DFT results

Crystal	Space group	Theory	Bulk modulus B [GPa]
Sr$_4$Zr$_3$O$_{10}$	#61	r2SCAN	144